formula & space group & theory & remark & ω_max(Γ) [cm⁻¹] \\
\hline
ordered W0.25Mo0.75S2 & Pmm2, #25 & GFN1-xTB (tight binding) & doubtful: it relaxed to a cell whose proportions differ from the given one's by over 8%; without LO-TO splitting & 429 \\